DFT results

Formula	Space group	System	Method	Remark	Result
InCuFe2S4	I-42m	+1.5% biaxial strain in the (001) plane	r2SCAN meta-GGA	-	average DOS within approximately ±0.2 eV of the Fermi level 0.256 states/eV per atom; maximum local spin moment 3.105 Bohr magnetons
Co4ZnAl3	P4/mmm	lattice fixed to that of Co4ZnGa3	DFT-LDA	-	average DOS within approximately ±0.2 eV of the Fermi level 0.340 states/eV per atom
Fe3CoNi4	P4/mmm	-	r2SCAN meta-GGA	-	average DOS within approximately ±0.2 eV of the Fermi level 0.608 states/eV per atom; spin polarisation near the Fermi level -53.92 %; maximum local spin moment 2.836 Bohr magnetons
Ni4BGe	P4/mmm	-	HSE06 hybrid DFT	-	average DOS within approximately ±0.2 eV of the Fermi level 0.256 states/eV per atom
L12 VPd3	-	under biaxial strain of +0.5% in the (001) plane	WC	-	average DOS within approximately ±0.2 eV of the Fermi level 1.213 states/eV per atom; spin polarisation near the Fermi level 88.11 %; maximum local spin moment 1.357 Bohr magnetons
LaSiBi2	P4/mmm	on the lattice of LaGeBi2	HSE06 hybrid DFT	doubtful	average DOS within approximately ±0.2 eV of the Fermi level 0.480 states/eV per atom; average Fermi velocity 7.940 10⁵ m/s
Ti3Co7	C2/m	at p = 5 GPa	r²SCAN-L	-	average DOS within approximately ±0.2 eV of the Fermi level 0.967 states/eV per atom
Ta4RhNi	I422	-	HSE06 hybrid DFT	-	average DOS within approximately ±0.2 eV of the Fermi level 0.621 states/eV per atom; Hill-averaged shear modulus G_H 74.83 GPa; Young's modulus (Voigt–Reuss–Hill average) 203.3 GPa; c11 340.1 GPa; c12 235.9 GPa; c13 143.4 GPa
RuPdSi	P4/nmm	-	r2SCAN meta-GGA	-	average DOS within approximately ±0.2 eV of the Fermi level 0.923 states/eV per atom
Au2GeSe3	Imm2	-	DFT-LDA	-	average DOS within approximately ±0.2 eV of the Fermi level 0.307 states/eV per atom
TiAuZn2	P4/mmm	-	DFT-LDA	-	average DOS within approximately ±0.2 eV of the Fermi level 0.939 states/eV per atom; average Fermi velocity 3.535 10⁵ m/s
In4NAs2Sb	R3m	uniaxial strain ε = -2% along [0001]	HSE06 hybrid DFT	-	average DOS within approximately ±0.2 eV of the Fermi level 0.090 states/eV per atom
TaLi5Zn4	P4/mmm	-	r²SCAN+rVV10	doubtful	average DOS within approximately ±0.2 eV of the Fermi level 0.442 states/eV per atom
Ru6PtNi2	P-3m1	at 1.5 GPa	r²SCAN+SOC	-	average DOS within approximately ±0.2 eV of the Fermi level 1.227 states/eV per atom
ScPt5Sb	P4/mmm	+1.2% uniaxial strain along [100]	r2SCAN meta-GGA	-	average DOS within approximately ±0.2 eV of the Fermi level 0.149 states/eV per atom; total energy per atom referenced to zero strain 1.194 meV atom⁻¹; stress along the uniaxial loading direction (positive for tension) 1.875 GPa
SrNiSn2Ge	I4mm	-	SG4	-	average DOS within approximately ±0.2 eV of the Fermi level 0.298 states/eV per atom